Simulation summary

Crystal & Space group & System & Functional & Remark & Result \\
\hline
AsVSe4 & P-6m2 & - & PBE+D3(BJ) & - & calculated band gap 0.0 eV \\
Ta2Nb3MoC6 & P3m1 & - & DFT (r2SCAN) & - & energy of formation -0.6 eV per atom \\
AlLi$_2$PTe & P4/mmm & constrained to the Li$_2$GaPTe lattice & DFT-PBEsol & without LO-TO splitting & top optical phonon 419 cm⁻¹ \\
Ta2SSe3 & R3m & -1.5% biaxial strain in the (0001) plane & DFT (LDA) & doubtful & density of states within about 0.4 eV of the Fermi level 0.635 states/eV per atom \\